[r²SCAN ΔSCF on r²SCAN+rVV10 geometries] bare (110)-oriented tungsten surface, surface W atom (bonded to 10 W, and to 2 C and Ru of the adsorbate; 0.1 Å above the adsorbate-free surface's top heavy atom) beside intact adsorbed Ru(EtCp)2, at a coverage of 0.88/nm² (remark: its lab check passed, but had no case like this; partly dissociated, with a bond stretched by over 18%): E_B(W 4f7/2) (E_F = 0, calibrated to one experimental line) = 31.41 eV, W 4f7/2 binding energy shift relative to the substrate peak = 0.02 eV, initial-state component of the W 4f7/2 binding energy shift with respect to the substrate line = 0.17 eV, screening component of the substrate-referenced tungsten 4f7/2 binding-energy shift = -0.15 eV